{"formula": "Si2SeS3", "sg": "C2", "xc": "GGA-PBEsol", "CBM effective mass [mₑ]": 0.48}
{"formula": "MgCu2SiS2TeSe", "sg": "P1", "xc": "r2SCAN meta-GGA", "CBM effective mass [mₑ]": 0.24}
{"formula": "CsRb2AuC4N4", "sg": "Cc", "xc": "HSE06 hybrid DFT", "CBM effective mass [mₑ]": 1.31}
{"formula": "Ca4TeSF4", "sg": "C2/m", "xc": "MS1", "CBM effective mass [mₑ]": 0.64}
{"formula": "Sc2MoN4", "sg": "Fddd", "xc": "r2SCAN meta-GGA", "CBM effective mass [mₑ]": 0.41}
{"formula": "GaAsS4", "sg": "I-4", "xc": "optB88-vdW", "CBM effective mass [mₑ]": 0.89}
{"formula": "LiZnPO4 (lithium zinc phosphate)", "sg": "I-4", "xc": "HSE06 hybrid DFT", "CBM effective mass [mₑ]": 0.53}
{"formula": "Be2Si2P3Sb", "sg": "C2", "xc": "GGA-PBEsol", "CBM effective mass [mₑ]": 0.27}
{"formula": "Ba2SrCaTe4", "sg": "I4/mmm", "xc": "WC", "remark": "doubtful", "CBM effective mass [mₑ]": 0.37}
{"formula": "Be3SO2", "sg": "Cmc2_1", "xc": "vdW-DF3-opt2", "CBM effective mass [mₑ]": 0.75}
{"formula": "NaK2P", "sg": "Fm-3m", "xc": "r2SCAN meta-GGA", "CBM effective mass [mₑ]": 0.14}
{"formula": "YSc2Ga2N5", "sg": "I4/mmm", "xc": "r2SCAN meta-GGA", "remark": "doubtful", "CBM effective mass [mₑ]": 0.34}
{"formula": "CsPdI3", "sg": "C2/m", "xc": "DFT-LDA", "remark": "doubtful", "CBM effective mass [mₑ]": 9.28}
{"formula": "CaYPS", "sg": "R3m", "xc": "r2SCAN meta-GGA", "CBM effective mass [mₑ]": 0.32}
{"formula": "K2HSeI", "sg": "P21/m", "xc": "r²SCAN+D3(BJ)-ATM", "CBM effective mass [mₑ]": 0.36}
{"formula": "KAgCdS2", "sg": "P2/c", "xc": "r2SCAN meta-GGA", "CBM effective mass [mₑ]": 0.47}